DFT results

HSE06 predicts that Ga3AlN3As (space group P3m1) (applied [1-100]–[11-20] shear of +1.2%) has a density of states N(E) averaged over approximately EF ± 0.2 eV of 0.046 states/eV per atom, an E_strain of 0.549 meV/atom and a σ_shear of 1.081 GPa. PBEsol predicts that AuGeP2 (space group I-42d) has a lowest zone-center optical phonon frequency (negative if imaginary) of 50.50 cm^-1, an ab-plane electron-phonon resistivity at room temperature of 50.79 μΩ·cm, a c-axis resistivity due to electron-phonon scattering at room temperature of 46.59 μΩ·cm, a λe-ph of 0.721 and an electron mean free path at room temperature of 4.003 nm. MS-B86bl predicts that ordered Zr2Ge0.5Si0.5 (space group I422) (ε_biax = -4.5% in the (100) plane) has a volume per atom of 18.5 A^3/atom. r²SCAN predicts that Zr4RuAlC2 (space group P-6m2) has a unit-cell parameter a of 3.282 Å, a unit cell dimension c of 14.13 Å, a mass density of 6.514 g cm⁻³ and an avg. NN distance rNN of 2.451 Å.